DFT results

According to HISS, an O vacancy with added N near the interface of amorphous Al2O3 on amorphous InGaZn4O7 (0.7 Å into the amorphous Al2O3 from interface 1) (remark: one site in one model; the glass itself may hold the carrier; the same calculation in HSE06 missed its lab check) has a (+1/0) charge transition level above the a-InGaZn4O7 VBM of 0.70 eV and a (0/-1) charge transition level above the a-InGaZn4O7 VBM of 2.91 eV.
According to r2SCAN meta-GGA, interstitial H near the interface of amorphous HfO2 on amorphous InGaZn4O7 (1.8 Å into the amorphous HfO2 from interface 1, bonded to 1 O at charge +1, bonded to 1 Ga + 1 Zn at charge -1) (remark: one site in one model; one charge is only metastable; its depth differs with its charge; the same calculation in HSE06 missed its lab check) has a (+1/-1) charge transition level above the a-InGaZn4O7 VBM of 2.31 eV.